formula & theory & surface formation energy [J/m²] & clearing chemical potential [eV] & chemical-potential margin to the nearest phase boundary [eV] & segregation energy (E_segr) [eV] \\
\hline
Sn in Si(001) at +4% strain under Sb at Δμ = −0.8 eV & r²SCAN & 1.07 & -1.16 & 0.27 & -0.296 \\